DFT results

## amorphous HfO2 with 6.7 OH per nm², reaction [C2H5S]* + HfCl4 → Cl* + [C2H5S]HfCl3 at a full inhibitor layer of ethanethiol (bound by EtSH + OH* → C2H5S* + H2O; 3.3 per nm²), less one molecule per cell,, 1.19 nm² cell
r2SCAN+rVV10 results
remark: not checked against measurements; from a constrained structure, not a true saddle; one patch of a glass that a learned potential made; the true top may be higher
apparent barrier (transition state vs. separated reactants): -0.98 eV
surface reaction barrier starting from the adsorbed state: 1.10 eV

## gaseous c-C4F7, name: heptafluorocyclobutyl radical
PBE0-D3(BJ)//ωB97X-D3(BJ) results
remark: this method's mean absolute error is over its lab check's limit
electron affinity E(optimized neutral) − E(optimized anion): 2.96 eV

## amorphous Si3N4 with 4.3 F and 4.3 NH per nm², etch step (*N)3SiF + HF(g) → (*N)2SiF2 + *NH (HF breaking the Si-N back bond), at the Si that starts bonded to F at 1.58, N at 1.73, N at 1.77 and N at 1.80 Å, whose 1.80 Å bond breaks, 1.16 nm² cell
r2SCAN+rVV10 results
remark: one patch of a glass that a learned potential made; one site of one small amorphous model; the surface is metastable, as it has a lower form
theoretical HOMO–LUMO gap of the thin slab before the step, including surface states: 4.04 eV
theoretical band gap of the thin slab at the transition state, including surface states: 4.08 eV

## HfZrO4 (Pc, no. 7), V_{Zr} center, alloy with ordered site occupancies, energetically preferred defect structure taken separately for each charge
HSE06 results
remark: not checked against measurements
variation in defect formation energy with Fermi level at the top of the valence band, charge state -4, isotropic volume change of -1.5%: 202 meV
variation in defect formation energy with Fermi level at the top of the valence band, charge state -4, isotropic volume change of +1.5%: -206 meV
strain-induced shift in formation energy under -2% in-plane biaxial strain on (001), q = -4, EF = E_VBM: 135 meV
strain-induced shift in formation energy under +2% in-plane biaxial strain on (001), q = -4, EF = E_VBM: -286 meV
change in defect formation energy at -1% strain under uniaxial stress along [100], charge state -4, Fermi level at the VBM: -47 meV
change in defect formation energy at +1% strain under uniaxial stress along [100], charge state -4, Fermi level at the VBM: 32 meV

## a 2-atom Cu cluster on Si(111), with one H on each top Si atom, lowest form found, unreacted with the surface
r2SCAN+rVV10 results
remark: this method missed its lab check; rests on an intact structure that is metastable against reacting with the surface
E/atom above the bulk metal: 2.07 eV
Eb = (E_slab + n E_atom − E_cluster/slab)/n: 2.07 eV

## amorphous mixed oxide of indium, gallium and zinc in the atomic proportions 3:1:2, In atom (bonded to 5 O at 2.05 to 2.45 Å), sample 7, generated by quenching, no defect introduced
HSE06 on r2SCAN geometries results
remark: such values missed their lab check, which had only other elements; a learned potential made the glass
¹¹⁵In quadrupole coupling C_Q (eQV_zz/h): -340 MHz

## Σ3 (112)[1-10] symmetric tilt grain boundary (coherent twin) in bcc Ta
r2SCAN results
minimum Ta-Ta internuclear distance: 2.81 Å

## SiC (F-43m), Ge on C's site at the intrinsic stacking fault on (111), charge 0, relative to its site in the bulk
r2SCAN (VASP) results
remark: not checked against measurements
site energy at 0.3 Å from the fault center toward the anion face (hexagonal stacking): -0.035 eV
relative energy of the site with local hexagonal stacking 2.2 Å from the fault midplane on the cation-face side: -0.019 eV
site energy at 2.8 Å from the fault center toward the anion face (cubic stacking): -0.017 eV
E_seg (cubic stacking, 4.7 Å from the fault midplane toward the cation face): 0.003 eV
E_seg (cubic stacking, 12.3 Å from the fault midplane toward the cation face): 0.000 eV

## short-circuited Pt/PbTiO3/Pt heterostructure (tetragonal P4mm film, all layers (001)-oriented), 17 cation planes thick, ending in TiO2, fcc Pt strained to fit the film, abrupt single-domain model, with Hf in place of all the outermost cations at its top interface, polarized away from the top interface, planes counted from the interface that the polarization points away from
r2SCAN+rVV10 results
remark: not checked against measurements
plane-resolved DOS at E = EF in cation plane no. 7: 1.3e-06 per eV per cation
plane-resolved DOS at E = EF in cation plane no. 8: 1.2e-07 per eV per cation
plane-resolved DOS at E = EF in cation plane no. 9: 2e-06 per eV per cation
plane-resolved DOS at E = EF in cation plane no. 10: 6.5e-07 per eV per cation
plane-resolved DOS at E = EF in cation plane no. 11: 3.6e-05 per eV per cation
plane-resolved DOS at E = EF in cation plane no. 12: 1.2e-05 per eV per cation

## the aqueous cleavage of the Nb-O bond of NbO(OH)2-ONbO(OH)2 (a cluster model of Nb2O5) by H2O2 (keeping its O-O bond), 3 further explicit waters, etchant at 1 mol/L, a path on which the metal first binds the new group
ωB97M-V/SMD//B3LYP-D4 results
remark: this method missed its lab check; no saddle was found, so a constrained structure stands in for it; includes the metal's uptake of water; the metal may hold too few waters; forms with a further bridge, which can be much lower, were left out
G(TS4) − G(separated reactants) for Nb-O cleavage at 25 °C: -11.5 kJ mol⁻¹

## [WO2(C4H3O6)(OH)(H2O)]²⁻ in aqueous solution, distorted octahedral, singlet, ligand bound by 1 alcohol O and 1 carboxyl O, protonated at alcohol O; ligand, in any protonation state: L-tartrate
B3LYP-D4/C-PCM with no outer waters results
O–H bond length of the H with the most positive partial charge: 0.970 Å
ZPE: 327.9 kJ mol⁻¹
ligancy of W: 6

## gas-phase dissociative ionization e⁻ + SiMe2F → SiMeF + CH3⁺ + 2 e⁻
PBE0-D3(BJ)//ωB97X-D3(BJ) results
remark: not checked against measurements
minimum energy thermochemically required for the reaction at 0 K: 12.49 eV

## amorphous InGaZnO4 with a low mass density of 5.24 g cm⁻³, O atom (bonded to 1 In, 1 Ga and 1 Zn; 3.77 Å from the defect) at interstitial H (charge -1; as a hydroxyl; nearest metals Zn at 2.5 Å, In at 2.5 Å, In at 2.6 Å, Zn at 2.6 Å and In at 3.6 Å)
r2SCAN results
remark: such values missed their lab check; a learned potential made the glass; metals trap two of the electrons, and in HSE06 such forms are almost never as stable as charge +1; includes a lasting rearrangement of the glass
NQCC C_Q for ¹⁷O: 4.21 MHz
quadrupole asymmetry parameter η: 0.37

## amorphous Al2O3 with 7.2 OH per nm², reaction C3H9OSi* + H2 → C3H10OSi + H* at a full inhibitor layer of hexamethyldisilazane (bound by SiMe3(NHSiMe3) + H* → SiC3H9* + SiC3H11N; 2.7 per nm²), 1.11 nm² cell, gas at 10 Pa
transition-state theory on ωB97M-V//r2SCAN+rVV10 results
remark: r2SCAN+rVV10 missed its lab check on layers' densities and losses; one patch of a glass that a learned potential made; the slab has a lower form
log10(r_net / s⁻¹) per site at 150 °C, competing reactions neglected: -20.0
log10(r_net / s⁻¹) per site at 250 °C, competing reactions neglected: -14.8
log10(r_net / s⁻¹) per site at 350 °C, competing reactions neglected: -11.7
log10(r_net / s⁻¹) per site at 450 °C, competing reactions neglected: -9.7

## single W adatom on clean AlN(10-10)
HSE06+D3(BJ)//r2SCAN+rVV10 results
remark: the same calculation in r2SCAN+rVV10 missed its lab check on metal adatoms
E_ads (vs. isolated atom, negative = bound): -3.388 eV

## rutile TiO2 with 1 Sn for Ti in 8 formula units, (101) film clamped to the lattice of SnO2, space group P1, the ideal rutile cell's axes
PBEsol on r2SCAN+rVV10 geometries results
remark: this method missed its lab check; for one orientation of the dopants
a-axis high-frequency permittivity ε∞: 6.16
optical dielectric constant along the b axis: 6.12
ε∞ (E ∥ c): 7.78

## amorphous Ga-Zn-O with Ga:Zn = 1:5, Zn atom (bonded to 4 O; 3.78 Å from the defect) at interstitial H (charge -1; as a hydroxyl; nearest metals Zn at 2.5 Å, Zn at 2.6 Å, Zn at 2.7 Å, Zn at 3.0 Å and Zn at 3.0 Å)
r2SCAN results
remark: such values missed their lab check; a learned potential made the glass; it may ionize in a larger cell; metals trap two of the electrons, and in HSE06 such forms are almost never as stable as charge +1
⁶⁷Zn C_Q: -18.3 MHz
quadrupole asymmetry parameter η: 0.55

## entrance-channel complex of the gas-phase AlH(CH3)2 + AlI3 → Al(CH3)2I + AlHI2 exchange reaction, singlet state
PBE0-D3(BJ)//ωB97X-D3(BJ) results
remark: not checked against measurements
H − H(separated reactants) at 298 K: -109.3 kJ mol⁻¹

## rutile GeO2, As_{Ge} center, charge +1, atom: Ge with 6 O at 1.87 to 1.91 Å, 2.9 Å from the defect
r2SCAN results
ground-state partial charge on germanium from Bader analysis: 2.58 e
shift in the QTAIM atomic charge of Ge from its value in the defect-free crystal: 0.00 e

## two-atom system of uncharged Ar and Ru in free space, lowest-energy electronic solution found, classical scattering integral over the repulsive part of the pair potential, energy as ECM
scalar-relativistic MP2 results
remark: not checked against measurements; less sure, as one determinant describes the pair poorly
cross section for momentum transfer at an energy of 100 eV: 3.85 Å²
cross section for momentum transfer at an energy of 300 eV: 2.39 Å²
cross section for momentum transfer at an energy of 1000 eV: 1.27 Å²
cross section for momentum transfer at an energy of 3000 eV: 0.621 Å²

## scission of surface-bound CNH2 into surface-bound NH2 and a carbon adatom on Ru(10-15)
optB88-vdW//rev-vdW-DF2 results
remark: the same calculation in rev-vdW-DF2 missed its lab check
barrier height from the adsorbed reactant to the transition state: 0.96 eV

## reaction Ti(N(CH3)2)3Cp(g) + 2 SiH4(g) → TiSi2(s) + 3 CH3NCH2(g) + 5/2 C2H4(g) + 3 H2(g)
rev-vdW-DF2 results
remark: this method missed its lab check, putting depositions too far uphill
ΔE_elec of reaction: 3.76 eV
Gibbs reaction energy at 200 °C, all gases at 1 bar each: -0.38 eV
Gibbs reaction energy at 300 °C, all gases at 1 bar each: -1.18 eV
Gibbs reaction energy at 400 °C, all gases at 1 bar each: -1.98 eV

## zinc-blende SiGe, Zn_{i} center, ordered compound, not a random alloy, M_tot(q = +2) = 0 μB, M_tot(q = +1) = 1 μB
DD-r2SCAN results
remark: such barriers missed their lab check, and real ones can be far lower
classical thermal barrier for hole capture from the 1D configuration-coordinate model, starting charge state +1: 0.07 eV
Eb (Marcus), hole capture, q = +1: 0.08 eV

## amorphous SiO2 surface with an OH density of 4.1 nm⁻², reaction O-H* + Ru(EtCp)2 → O-Ru(EtCp)* + EtCpH (Ru(EtCp)2 = bis(ethylcyclopentadienyl)ruthenium) at a full inhibitor layer of tris(dimethylamino)(methyl)silane (bound by SiMe(NMe2)3 + H* → SiC5H15N2* + C2H7N; 1.4 per nm²), cell footprint 1.45 nm²
r2SCAN+rVV10 results
remark: not checked against measurements; one patch of a glass that a learned potential made; the slab has a lower form
apparent barrier (transition state vs. separated reactants): 1.55 eV
surface reaction barrier starting from the adsorbed state: 2.45 eV
reaction energy from the separated reactants to the adsorbed products: 0.58 eV
reaction energy from the separated reactants to the separated products: 2.27 eV